Simulation summary

crystal	space group	case	method	E_vac − E_F [eV]
tetragonal LiNi₄Al₃	P4/mmm, #123	(0 0 1)-oriented surface, no spin	r2SCAN meta-GGA	2.4
tetragonal MnFe₃Al₄	P4/mmm, #123	(1 0 4)-oriented surface	r2SCAN meta-GGA	4.6
tetragonal VMo₂O₆	P4₂/mnm, #136	(1 1 0)-oriented surface	r2SCAN+rVV10	5.2
orthorhombic Pd₆Ag₅Sb	Immm, #71	(1 0 0)-oriented surface	r2SCAN meta-GGA	4.6
triclinic Hf₄ZrC₄	P1̄, #2	(2 2 1̄)-oriented surface	r2SCAN meta-GGA	3.4
L12 ScPd₃	Pm3̄m, #221	(2 2 1)-oriented surface	r2SCAN meta-GGA	4.2
cubic Ni₂TiSn	Fm3̄m, #225	(3 3 1)-oriented surface, no spin	GGA-PBEsol	4.5
monoclinic Au₇CdAl₂	P2₁, #4	(1 0 1)-oriented surface	r2SCAN meta-GGA	4.7
tetragonal ScPdPt₆	P4/mmm, #123	(1 1 2)-oriented surface	r2SCAN meta-GGA	5.1
Ca2SnGe2	P4/mbm	(211) surface	r2SCAN meta-GGA	3.7
tetragonal Sr₅Sn₂Bi	I4/mcm, #140	(1 1 2)-oriented surface	GGA-PBEsol	2.4
tetragonal SrIrAl₄Si₂	P4/mmm, #123	(1 0 2)-oriented surface	r2SCAN meta-GGA	4.2
Mo2Ni6P3	Pmmn	(010) surface, no spin	r2SCAN meta-GGA	4.8
orthorhombic RuSb	Pnma, #62	(2 1 0)-oriented surface	GGA-PBEsol	4.8
orthorhombic YGe₃	Cmcm, #63	(0 2 1)-oriented surface	r2SCAN meta-GGA	4.5
LiAl7Ti8N16	P-1	(132) surface	r2SCAN meta-GGA	2.8
orthorhombic YNiZn	Pnma, #62	(2 0 1)-oriented surface, no spin	r2SCAN meta-GGA	3.6
orthorhombic La₃ZnO	Cmcm, #63	(0 1 0)-oriented surface	r2SCAN+rVV10	3.0
orthorhombic LuCrB₄	Cmmm, #65	(2 2 1)-oriented surface, no spin	r2SCAN+rVV10	4.3
ScNb2Si2	P4/mbm	(210) surface	r2SCAN meta-GGA	4.0
orthorhombic Sr₃Rh₂Sn₇	Cmmm, #65	(1 0 0)-oriented surface	r2SCAN meta-GGA	3.7
orthorhombic Co₅Al₆	Immm, #71	(1 0 0)-oriented surface, no spin	GGA-PBEsol	4.8
LiV2N3	Cmcm	(001) surface	GGA-PBEsol	4.0
orthorhombic LaSc₂O₄	Cmcm, #63	(0 0 1)-oriented surface	r2SCAN+rVV10	3.2